DFT results

When NbTiLaO6 in P3, No. 143 is calculated with r²SCAN, the net magnetic moment μ is 0.0 μB/atom.
When Si2Te in Cmcm, No. 63 is calculated with HSE06+D3, the net magnetic moment μ is 0.0 μB/atom.
When CdK6Te4 in P63mc, No. 186 is calculated with r²SCAN+rVV10, the net magnetic moment μ is 0.0 μB/atom.
We ran r²SCAN+rVV10 on chalcopyrite copper gallium diselenide and found that its net magnetic moment μ is 0.0 μB/atom.
When silver ditungstate in P-1, No. 2 is calculated with r²SCAN, the net magnetic moment μ is 0.0 μB/atom.
When Sc4CP2 in Pbam, No. 55 is calculated with r²SCAN (remark: the magnetic order is undecided), the net magnetic moment μ is 0.2 μB/atom.
When W8Sn5O22 in P63/m, No. 176 is calculated with HSE06, the net magnetic moment μ is 0.0 μB/atom.
When InKSe2 in I-42d, No. 122 is calculated with r²SCAN+rVV10, the net magnetic moment μ is 0.0 μB/atom.
We ran r²SCANh on CdAlBiTe in Pca21 and found that its net magnetic moment μ is 0.0 μB/atom.
When sanmartinite (zinc tungstate) is calculated with r²SCAN, the net magnetic moment μ is 0.0 μB/atom.
When CoWSi in Pnma, No. 62 is calculated with r²SCAN (remark: the magnetic order is undecided), the net magnetic moment μ is 0.0 μB/atom.
We ran r²SCAN+U on GaSbO4 in Cmmm and found that its net magnetic moment μ is 0.0 μB/atom.
We ran r²SCANh on Al2BP3O12 in P63/m, No. 176 and found that its net magnetic moment μ is 0.0 μB/atom.
When rutile SnO2 in P42/mnm is calculated with r²SCAN+rVV10, the net magnetic moment μ is 0.0 μB/atom.
When L21 SnNi2Mg is calculated with r²SCAN, the net magnetic moment μ is 0.0 μB/atom.
We ran r²SCAN+rVV10 on Sn3NiY3 in C2/m, No. 12 and found that its net magnetic moment μ is 0.0 μB/atom.
We ran r²SCAN on NbTa4B6 in Cmmm, No. 65 and found that its net magnetic moment μ is 0.0 μB/atom.
We ran r²SCAN+rVV10 on Sb4S5 in P21, No. 4 and found that its net magnetic moment μ is 0.0 μB/atom.
When CaNbO3 in Pnma is calculated with r²SCAN, the net magnetic moment μ is 0.0 μB/atom.
When Bi2CaSe4 in R-3m, No. 166 is calculated with r²SCAN, the net magnetic moment μ is 0.0 μB/atom.
We ran r²SCAN on Au4La3Ca3 in Amm2, No. 38 and found that its net magnetic moment μ is 0.0 μB/atom.
We ran r²SCAN on SnHfY in I4/mmm, No. 139 and found that its net magnetic moment μ is 0.5 μB/atom.
We ran r²SCAN on LiCu2Se2 in P-3m1 and found that its net magnetic moment μ is 0.0 μB/atom.
We ran r²SCAN+rVV10 on Cd2SiS4 in I-42m, No. 121 and found that its net magnetic moment μ is 0.0 μB/atom.
We ran r²SCAN+rVV10 on Sn2CdHgSb4 in I-4, No. 82 and found that its net magnetic moment μ is 0.0 μB/atom.
We ran r²SCANh on MoBi6O12 in P21, No. 4 and found that its net magnetic moment μ is 0.0 μB/atom.
When InGe2Sb in I-42d is calculated with r²SCAN+rVV10, the net magnetic moment μ is 0.0 μB/atom.
When Pb2TlCa in P42/mmc, No. 131 is calculated with r²SCAN, the net magnetic moment μ is 0.0 μB/atom.
We ran r²SCAN+rVV10 on Hf2RbSe6 in Immm, No. 71 and found that its net magnetic moment μ is 0.0 μB/atom.
When lead metastannate in R-3, No. 148 is calculated with HSE06+D3, the net magnetic moment μ is 0.0 μB/atom.
We ran r²SCAN on PbAgSbS3 in P21/c, No. 14 and found that its net magnetic moment μ is 0.0 μB/atom.
When Ta3Mn2 in I4/mmm is calculated with r²SCAN, the net magnetic moment μ is 0.0 μB/atom.